DFT results

Task: estimate the SevenNet-l3i5 (machine-learned potential) result for SrTiIrGa (F4̄3m).
Answer: wavenumber of the lowest-lying optical phonon at the Brillouin zone centre (negative if imaginary) 103.3 1/cm

Task: estimate the PET-OMat-S (machine-learned potential) result for GaAl₃N₂Sb₂ (P3m1).
Answer: wavenumber of the lowest-lying optical phonon at the Brillouin zone centre (negative if imaginary) -34.40 1/cm

Task: estimate the DFT (r2SCAN) result for Ti₂Ru₃Bi₂ (R3m) (in the Ti₂Ru₃Sb₂ lattice).
Answer: wavenumber of the lowest-lying optical phonon at the Brillouin zone centre (negative if imaginary) 95.51 1/cm

Task: estimate the PET-OMAD-S+D3(BJ) (machine-learned potential) result for Re₂MoS₅Se (Cm).
Answer: wavenumber of the lowest-lying optical phonon at the Brillouin zone centre (negative if imaginary) 90.01 1/cm

Task: estimate the hybrid DFT (HSE06) result for V₃C₄ (Immm).
Answer: wavenumber of the lowest-lying optical phonon at the Brillouin zone centre (negative if imaginary) -170.4 1/cm

Q: What does DFT (r2SCAN) give for GaIn₄N₅ (I4̄m2)?
A: The wavenumber of the lowest-lying optical phonon at the Brillouin zone centre (negative if imaginary) is 81.06 1/cm.

Task: estimate the PET-OMat-S (machine-learned potential) result for SnSTe (F4̄3m).
Answer: wavenumber of the lowest-lying optical phonon at the Brillouin zone centre (negative if imaginary) 49.24 1/cm

Q: What does r2SCAN+D3(BJ) give for P₂Sb₂S₃ (R3̄m)?
A: The wavenumber of the lowest-lying optical phonon at the Brillouin zone centre (negative if imaginary) is -132.0 1/cm.

Q: What does HISS give for HfTa₂ (P6/mmm)?
A: The wavenumber of the lowest-lying optical phonon at the Brillouin zone centre (negative if imaginary) is -40.06 1/cm.

Q: What does DFT-PBEsol give for Cs₂ClBr (P4/mmm)?
A: The wavenumber of the lowest-lying optical phonon at the Brillouin zone centre (negative if imaginary) is 27.17 1/cm, the direction-averaged optical dielectric constant is 2.572, the static refractive index n(0) averaged over directions is 1.604 and the birefringence Δn (n_e − n_o) is -0.001.

Q: What does DFT (r2SCAN) give for AlGa₂P₂Sb (Cm)?
A: The wavenumber of the lowest-lying optical phonon at the Brillouin zone centre (negative if imaginary) is 79.08 1/cm.

Task: estimate the DFT-PBEsol result for Cd2Hg3S2Te3 (R3m).
Answer: wavenumber of the lowest-lying optical phonon at the Brillouin zone centre (negative if imaginary) 16.57 1/cm